DFT results

Zn3Pb2SiP6 [C2] by PBEsol => atomic volume 21.7 Å³/atom
ScC2 [P6/mmm] by PBEsol => density of electronic states g(E) within roughly 0.2 eV on either side of the Fermi level 0.338 states/eV per atom, ⟨v$_{F}$⟩ 6.504 10⁵ m/s
orthorhombic Nb$_{3}$Cu [Cmmm] by PBEsol => atomic volume 16.1 Å³/atom
orthorhombic Mg$_{3}$V$_{2}$O$_{8}$ [Cmce], -0.5% (001) biaxial strain by r²SCAN => E(ε) − E(0) 0.406 meV atom⁻¹, ⟨σ$_{∥}$⟩ (tension positive) -1.189 GPa
tetragonal Ta$_{2}$Cr [P4/nmm] by PET-OMat-S (machine-learned potential) => atomic volume 16.1 Å³/atom
orthorhombic AuSi$_{2}$P$_{3}$ [Imm2] by vdW-DF-cx => E$_{f}$ -0.09 eV per atom
orthorhombic Au$_{3}$Ag [Pmm2] by r²SCAN+SOC => density of electronic states g(E) within roughly 0.4 eV on either side of the Fermi level 0.265 states/eV per atom
rhombohedral CdCN$_{2}$ [R$\bar{3}$m] by PET-OMat-S (machine-learned potential) => isotropic average of the lattice thermal conductivity tensor at 300 K 4.178 W/m-K, lattice thermal conductivity perpendicular to the c axis at 300 K 3.674 W/m-K, κ$_{L}$ along the c axis at 300 K 5.186 W/m-K, isotropic average of the lattice thermal conductivity tensor at 300 K in the absence of isotopic disorder 4.200 W/m-K
LaAuGe [P-6m2] by r²SCAN => (ρλ)_ab 27.91 10⁻¹⁶ Ω m², ρ × λ parallel to the c axis 18.78 10⁻¹⁶ Ω m²
orthorhombic Fe$_{3}$Cd [Cmmm] by PBEsol => maximum zone-centre vibrational frequency of the computational cell 284.3 cm^-1
monoclinic Na$_{2}$YBiSe$_{4}$ [P2/m], with the lattice vectors of Na$_{2}$AcBiSe$_{4}$ by B3PW91 => calculated smallest valence-to-conduction band gap at the same k-point 2.611 eV
tetragonal CaZnSSe [P$\bar{4}$m2] by RS-DDH+SOC => calculated energy band gap 3.08 eV